Calculated properties

## Ti3V3C2N4 (P3m1, trigonal)
DFT-r2SCAN results
density of states within about 0.4 eV of the Fermi level: 0.465 states/eV per atom

## Ta3RhPt2 (P4/mmm)
DFT-PBEsol results
remark: doubtful
Drude plasma energy (along c): 5.330 eV

## Cs2SrH4 (I4/mmm, tetragonal), fixed Cs2CaH4 cell
DD-r2SCANH results
calculated band gap: 5.2 eV

## Hf3TiCN3 (Pm-3m)
OFR2 results
density of states within about 0.2 eV of the Fermi level: 0.360 states/eV per atom